First-principles data

LAK run on BaCa2Zn2MgCd (space group R3m) (remark: doubtful: it includes the strain energy of another functional's geometry) finished: ΔHf = -0.12 eV per atom
MACE-MPA-0 (machine-learned potential) run on Cr3Co7 (space group C2/m) finished: ΔHf = 0.06 eV per atom
MACE-MPA-0 (machine-learned potential) run on IrCo3Ni4Ge4 (space group P3m1) finished: ΔHf = -0.16 eV per atom
r2SCAN-L run on BaRh3Pb2 (space group P6/mmm) (remark: doubtful: it includes the strain energy of another functional's geometry) finished: ΔHf = -0.27 eV per atom
SCAN+rVV10 run on NbMo2S3Se3 (space group P3m1) (remark: doubtful: it includes the strain energy of another functional's geometry) finished: ΔHf = -0.91 eV per atom
r2SCAN run on Mg3Zr2TaZn3Sn3 (space group P-1), P-1 ordering, 56% unlike pairs finished: ΔHf = -0.18 eV per atom
LDA run on Ag2Si3 (space group P6_3/mmc) (remark: doubtful: it includes the strain energy of another functional's geometry) finished: ΔHf = 0.37 eV per atom
r2SCAN run on Pd5Ag2Bi (space group I4/mmm) finished: ΔHf = -0.16 eV per atom
r2SCAN+rVV10 run on CoAlCl6 (space group C2/m) finished: ΔHf = -1.39 eV per atom
r2SCAN run on Pt2Fe5Pd (space group Imm2) (remark: doubtful: it includes the strain energy of another functional's geometry) finished: ΔHf = -0.03 eV per atom
LDA run on ZrS2 (space group R-3m) (remark: doubtful: it includes the strain energy of another functional's geometry) finished: ΔHf = -1.86 eV per atom; vs experiment: ZrS2 (P-3m1): formation enthalpy = -138 kcal/mol (298 K)
HSE06 run on potassium cyanamide (K2CN2) (space group I4/mmm) finished: ΔHf = -0.47 eV per atom
PET-MAD-S 1.6 (machine-learned potential) run on SrPbIn2Al2Te8 (space group P422) finished: ΔHf = -0.75 eV per atom
r2SCAN+rVV10 run on HfMnSe4 (space group C2/m) finished: ΔHf = -1.07 eV per atom
rSCAN run on Pb4Sn4SeTe7 (space group R3m) (remark: doubtful: it includes the strain energy of another functional's geometry) finished: ΔHf = -0.40 eV per atom
PET-OMat-S (machine-learned potential) run on La2Fe2CSi2 (space group C2/m) finished: ΔHf = -0.61 eV per atom